crystal, symmetry, system, method, remark, result
"TiCl4 on OH/H-terminated GaN(10-10), one OH per top Ga and one H per top N", -, molecularly adsorbed at 1.01 per nm², rev-vdW-DF2//r²SCAN+rVV10, not checked against measurements, adsorption energy (negative if bound) -1.44 eV
α-quartz SiO2, -, "complex of a substitutional C impurity at the O site and a substitutional Sn impurity at the Si site, charge +1, spin 1/2, about C1 symmetry, nucleus: O with 1 C at 1.42 Å, 1 Si at 1.70 Å and 1 Sn at 2.30 Å, part of the defect, 1.42 Å from the atom with the most spin", hybrid DFT (HSE06), this charge is never the stable one, principal ¹⁷O hyperfine value (smallest in size) 7.98 MHz; principal ¹⁷O hyperfine value (middle in size) 9.13 MHz; principal ¹⁷O hyperfine value (largest in size) -20.3 MHz; core-polarization part of the isotropic ¹⁷O hyperfine coupling 5.95 MHz
gaseous ZrEt3, -, name: triethylzirconium, ωB97M-V//ωB97X-D3(BJ), not checked against measurements, adiabatic ionization energy (the cation is rearranged) 4.87 eV
rutile TiO2, #136, Pd at an interstitial site, G₀W₀@r²SCAN + r²SCAN relaxation energies, a lower state may be missing; less sure for a partly filled d or f shell; the host's gap is unsure; not converged with the cell's size; not checked against measurements, transition level above valence band (+2/0) 2.55 eV
gas-phase reaction e + ZnH(OH) → OH⁺ + ZnH + 2e, -, -, ωB97M-V//ωB97X-D3(BJ), not checked against measurements, thermochemical threshold energy at 0 K 17.32 eV
amorphous In-Ga-O with In:Ga = 1:5, -, "Ga atom (bonded to 5 O; to 6 O without the defect; 2.47 Å from the defect) at interstitial H (charge -1; as a hydroxyl; nearest metals Ga at 2.5 Å, In at 2.5 Å, Ga at 2.5 Å, Ga at 2.8 Å and In at 2.9 Å)", DFT (r2SCAN), "not checked against measurements; a learned potential made the glass; metals trap two of the electrons, and in HSE06 such forms are almost never as stable as charge +1; without the cell's charged background, about 0.2 eV higher per unit of positive charge; with the core hole its sign may differ", initial-state Ga 1s binding-energy shift (relative to its element's mean in the defect-free film) -0.20 eV; initial-state Ga 1s binding-energy shift (relative to the same atom without the defect) 0.03 eV
"12.5 cat.% Ce-doped tetragonal ZrO2 (P42/nmc), dopants filling adjacent cation planes in turn normal to the polar-phase c axis", -, "supercell of Zr28Ce4O64, σ_ij = 0 for all components", r²SCAN+rVV10, not checked against measurements, mean optical permittivity 5.35
vacant oxygen site near the boundary between amorphous Al2O3 and the (-201) face of β-phase Ga2O3, -, "d = 4.4 Å from interface 2 into a-Al2O3, local coordination 3 × Al", hybrid DFT (HSE06), one site in one model; shallow levels aren't counted; a nearby site is lower; a lower state of another sort isn't counted; a lower structure may be missing, stable charge with the Fermi level at the VBM of β-Ga2O3 2 e; stable charge with the Fermi level at the CBM of β-Ga2O3 1 e